Simulation summary

crystal, symmetry, case, theory, remark, result
amorphous SiO2 with 4.1 OH per nm², -, "reaction [C11H19O2]* + Ru(EtCp)2 → EtCp* + [C11H19O2]Ru(EtCp)* (Ru(EtCp)2 = bis(ethylcyclopentadienyl)ruthenium) at a full inhibitor layer of 2,2,6,6-tetramethyl-3,5-heptanedione (enol) (bound by Hthd + OH* → C11H19O2* + H2O; 1.4 per nm²), less one molecule per cell,, 1.45 nm² cell", optB88-vdW//r2SCAN+rVV10, "not checked against measurements; from a constrained structure, not a true saddle; one patch of a glass that a learned potential made; the slab has a lower form", "transition-state energy referenced to the reactants at infinite separation 5.10 eV; ETS − EIS, with the adsorbed state as initial state (IS) 6.47 eV"
Cl-terminated Si(100)-(2×1) (initially one Cl per dimer atom) with 5.1 Cl atoms per nm² replaced by F, -, "recoil ejection of F from the surface, kick along the outward normal to the F atom, which has 1 F-Si bond to the surface and lies 0.42 Å below the highest atom, 1.18 nm² cell at 0 K", r2SCAN molecular dynamics, not checked against measurements, estimated asymptotic outward kinetic energy of F for an initial recoil energy of 6.879 eV 0.19 eV; estimated asymptotic outward kinetic energy of F for an initial recoil energy of 8.312 eV 1.91 eV
amorphous InGaZnO4, -, "O atom (bonded to 2 In and 1 Ga; 3.07 Å from the defect) at an O vacancy holding one H (charge -1; as H on metal; the missing O was bonded to 2 In and 1 Zn; nearest metals In at 1.9 Å, Zn at 2.2 Å, In at 2.2 Å, Ga at 3.3 Å and Ga at 3.6 Å)", HSE06 on r2SCAN geometries, "such values missed their lab check; a learned potential made the glass; it may ionize in a larger cell; metals trap two of the electrons, and in HSE06 such forms are almost never as stable as charge +1; includes a lasting rearrangement of the glass", ¹⁷O QCC (C_Q) 5.33 MHz
reaction MoH2(EtCp)2* → MoH2(cyclo[C(CHCH3)CHCHCHCH])(EtCp)* + H* on Mo(110), -, -, RPBE//rev-vdW-DF2, it probably has a faster way to split, "activation barrier relative to the adsorbed reactant 0.48 eV; apparent activation barrier, referenced to the gas-phase reactant -1.70 eV"
clean (110) surface of tungsten, -, "reaction BuSH → SBu* + H* (by S-H scission; BuSH = butanethiol), 1.13 nm² cell, gas at 10 Pa", transition-state theory on optB88-vdW//r2SCAN+rVV10, r2SCAN+rVV10 missed its lab check on sticking probabilities; an upper limit; no saddle was found, log10 of the reactive sticking probability at 250 °C 0.0
β-Si3N4(0001) with 6.0 NH2 and 6.0 NH per nm², -, "reaction N-H* + SiHCl3 → N-SiCl3* + H2 (first ligand exchange), 1.50 nm² cell", HSE06-D3(BJ)//r2SCAN+rVV10 with a CCSD(T) cluster correction, r2SCAN+rVV10 missed its lab check on barriers, E(TS) − E(adsorbed reactants) 1.49 eV; E(TS) − E(separated reactants) 0.80 eV; reverse barrier from the adsorbed products 2.07 eV; overall ΔE‡ including the desorption step (greatest rise from any state to any that follows it) 1.49 eV
F–H bond breaking in HF* to yield F* and H* on Si-terminated PtSi(011) (crystal axes b < a < c), -, -, r2SCAN+rVV10//rev-vdW-DF2, not checked against measurements, ΔEr (each adsorbed species calculated separately) -2.59 eV
"Ca-Ti codoped zincblende AlN with 8.33% and 8.33% of the cations replaced, respectively", -, "stress-free, one quasi-random Al40Ca4Ti4N48 cell", r2SCAN+rVV10, not checked against measurements, "energy difference from the wurtzite phase, E − E_wurtzite 51.7 meV per formula unit"
zinc-blende GaSb, F-43m, Sn on Sb's site, r2SCAN+rVV10 with HSE06 band edges + a hydrogenic model with r2SCAN's band mass, "an unsure finite-size correction; spin-orbit coupling matters here, and is left out; this method missed its lab check", (-/0) defect level above the top of the valence band 0.02 eV; (-/0) defect level below the bottom of the conduction band 0.86 eV
As_2O≡Ga• centre near the interface of Al2O3 on cation-terminated In0.5Ga0.5As(001), -, "0.3 Å into the In0.5Ga0.5As from interface 2, the lower cation-terminated (001) face of In0.5Ga0.5As against Al2O3", HSE06, one site in one model; shallow levels aren't counted, defect charge q stable over the whole In0.5Ga0.5As bandgap 1 e
tetragonal MoB, -, r2SCAN structure, LAK, -, "ballistic-limit conductance per cross-sectional area, current crossing the (001) plane 0.581 ×10¹⁵ S/m²; ballistic-limit conductance per cross-sectional area, current crossing the (100) plane 0.783 ×10¹⁵ S/m²; ballistic-limit conductance per cross-sectional area, current crossing the (110) plane 0.764 ×10¹⁵ S/m²; ballistic-limit conductance per cross-sectional area, current crossing the (101) plane 0.780 ×10¹⁵ S/m²; ballistic-limit conductance per cross-sectional area, current crossing the (111) plane 0.762 ×10¹⁵ S/m²"
bare Rh(111), -, "C atom (bonded to O and Co, and to Rh of the surface; one of 2 alike) of intact adsorbed CoCp(CO)2, coverage 1.01 per nm²", r2SCAN+rVV10, "at best metastable, as a reacted form is lower", "carbon–oxygen bond length 1.18 angstrom; carbon–cobalt bond length 1.96 angstrom; adsorbate–substrate bond distance d(C–Rh) 1.91 angstrom; height along the surface normal, measured from the adsorbate-free slab's topmost heavy atom 2.1 angstrom"
amorphous In-Ga-Zn oxide (In:Ga:Zn = 1:3:6), -, "O atom (bonded to 1 In, 1 Ga and 2 Zn; 2.63 Å from the defect) at an O vacancy holding one H (charge +1; as H on metal; the missing O was bonded to 1 Ga and 3 Zn; nearest metals Ga at 1.7 Å, Zn at 2.1 Å, Zn at 2.4 Å, Zn at 2.8 Å and Zn at 3.3 Å)", r²SCAN, "not checked against measurements; a learned potential made the glass; without the cell's charged background, about 0.2 eV higher per unit of positive charge; with the core hole its sign may differ", "initial-state O 1s core-level binding energy shift relative to the O average in the defect-free film 0.40 eV; O 1s binding energy shift in the initial-state approximation, relative to the same atom without the defect 0.32 eV"
the gas-phase ion-pair formation e⁻ + Ga(OEt)3 → Ga(OEt)2⁻ + OEt⁺ (rearranged) + e⁻, -, -, r2SCAN-D4//ωB97X-D3(BJ), not checked against measurements, 0 K thermochemical threshold energy 7.75 eV
otherwise hydrogen-covered (0001) face of 4H-SiC with bilayer steps, -, "reaction SiH2Cl* + H* → SiH2* + HCl(g) (elimination from an adsorbed fragment; the group's Cl leaves with the other site's H) at an atom of a step's edge and the lower terrace's nearest (C-SiH2Cl and Si-H), 2.62 nm² cell", ωB97M-V//r2SCAN+rVV10 with a CCSD(T) cluster correction, not checked against measurements; the reference surface relaxed to a lower form, "ΔE to the non-interacting products (reaction energy) 1.61 eV; ΔEr to the adsorbed product state, prior to desorption 1.46 eV; desorption energy of the volatile product 0.16 eV"
one F atom replacing one O atom in amorphous In-Ga oxide (In:Ga atomic ratio 1:1), -, "at an O site originally bonded to Ga at 1.84 Å, Ga at 1.84 Å, In at 2.18 Å", HSE06 (relaxed in HSE06), a learned potential made the glass; not checked against measurements; one site in one model, (-/+) defect level below the bottom of the conduction band -0.61 eV